amorphous 2:2:1 indium-gallium-zinc oxide, O atom (neighbours Ga at 1.85 Å (which has 4 O), Ga at 1.96 Å (5 O), In at 2.09 Å (6 O)), defect-free, quenched sample 6, 1 eV broadening, energy scale calibrated to ZnO's measured peak by r2SCAN with half a core hole (remark: not checked against measurements; a learned potential made the glass) → O K-edge absorption intensity at the top of peak 1 of 4 (as a cross section) 1.02 Mb, σ_peak (O K-edge, 2nd of 4 peaks) 0.96 Mb, O K-edge absorption cross section at the 3rd of 4 peaks 0.94 Mb, O K-edge absorption cross section at the 4th of 4 peaks 0.50 Mb